Calculated properties

DFT-PBEsol predicts that rhombohedral TaCuO3 (space group R-3c, rhombohedral) has a mean electron effective mass of 0.57 m_e.
SCAN+rVV10 predicts that rhombohedral Be3Ba3As2PH3 (space group R3, rhombohedral) has a mean electron effective mass of 0.82 m_e.
mBEEF predicts that triclinic Ru3As7P5 (space group P1, triclinic) has a mean electron effective mass of 0.42 m_e.
EV93 predicts that tetragonal Hg2BeMgTe4 (space group I-42m, tetragonal) has a mean electron effective mass of 0.11 m_e.